DFT results

With DFT-r2SCAN, we obtain for triclinic dicalcium diarsenate [P-1] a mean Bader basin volume (Ca) of 11.9 Å³, a mean Bader basin volume (As) of 7.4 Å³ and a mean Bader basin volume (O) of 14.9 Å³. With DFT-r2SCAN, we obtain for orthorhombic Ga4Ir2ScY [Amm2] a mean Bader basin volume (Y) of 14.5 Å³, a mean Bader basin volume (Sc) of 11.6 Å³, a mean Bader basin volume (Ir) of 24.4 Å³ and a mean Bader basin volume (Ga) of 16.2 Å³. With DFT-r2SCAN, we obtain for tetragonal AlAu2Pd5 [I4/mmm] a mean Bader basin volume (Pd) of 16.2 Å³, a mean Bader basin volume (Au) of 17.3 Å³ and a mean Bader basin volume (Al) of 6.9 Å³. Calculations on MnFe2Rh [I-4m2] with DFT-r2SCAN yield a mean Bader basin volume (Mn) of 10.9 Å³, a mean Bader basin volume (Fe) of 11.8 Å³ and a mean Bader basin volume (Rh) of 17.3 Å³. Calculations on monoclinic CuPt3Si5 [C2/c] with DFT-r2SCAN yield a mean Bader basin volume (Pt) of 22.9 Å³, a mean Bader basin volume (Cu) of 12.2 Å³ and a mean Bader basin volume (Si) of 12.0 Å³. Calculations on paramontroseite VO2 [Pnma] with r2SCAN+U yield a mean Bader basin volume (V) of 6.8 Å³ and a mean Bader basin volume (O) of 12.6 Å³. Calculations on orthorhombic CuHf2C [Cmcm] with DFT-r2SCAN yield a mean Bader basin volume (Hf) of 13.8 Å³, a mean Bader basin volume (Cu) of 18.5 Å³ and a mean Bader basin volume (C) of 13.7 Å³. Calculations on monoclinic Al3Rh2Ca2 [C2/m] with DFT-r2SCAN yield a mean Bader basin volume (Ca) of 14.5 Å³, a mean Bader basin volume (Rh) of 34.3 Å³ and a mean Bader basin volume (Al) of 13.8 Å³. With r2SCAN+rVV10, we obtain for monoclinic Sn2BrCl3 [C2/m] a mean Bader basin volume (Sn) of 25.3 Å³, a mean Bader basin volume (Br) of 37.7 Å³ and a mean Bader basin volume (Cl) of 30.4 Å³. Calculations on triclinic MnVP4O14 [P1] with r2SCAN+U yield a mean Bader basin volume (Mn) of 7.8 Å³, a mean Bader basin volume (V) of 6.1 Å³, a mean Bader basin volume (P) of 2.8 Å³ and a mean Bader basin volume (O) of 15.6 Å³. Calculations on Ti2NbGe6 [C222] with DFT-r2SCAN yield a mean Bader basin volume (Ti) of 10.6 Å³, a mean Bader basin volume (Nb) of 14.8 Å³ and a mean Bader basin volume (Ge) of 17.8 Å³. With r2SCAN+rVV10, we obtain for monoclinic Ca4Te2SeS [P2/m] a mean Bader basin volume (Ca) of 14.1 Å³, a mean Bader basin volume (Te) of 45.9 Å³, a mean Bader basin volume (Se) of 39.0 Å³ and a mean Bader basin volume (S) of 36.2 Å³. With DFT-r2SCAN, we obtain for Mo4Mn3 [P6/mmm] a mean Bader basin volume (Mo) of 16.1 Å³ and a mean Bader basin volume (Mn) of 12.0 Å³. With DFT-r2SCAN, we obtain for Cs2RbMgF5 [Immm] a mean Bader basin volume (Cs) of 32.9 Å³, a mean Bader basin volume (Rb) of 26.8 Å³, a mean Bader basin volume (Mg) of 4.6 Å³ and a mean Bader basin volume (F) of 15.7 Å³. Calculations on CaRh2Zn9 [I41/amd] with DFT-r2SCAN yield a mean Bader basin volume (Ca) of 14.4 Å³, a mean Bader basin volume (Rh) of 19.4 Å³ and a mean Bader basin volume (Zn) of 14.9 Å³. Calculations on cubic PdRhMgSb [F-43m] with DFT-r2SCAN yield a mean Bader basin volume (Mg) of 5.4 Å³, a mean Bader basin volume (Rh) of 20.7 Å³, a mean Bader basin volume (Pd) of 19.4 Å³ and a mean Bader basin volume (Sb) of 19.8 Å³.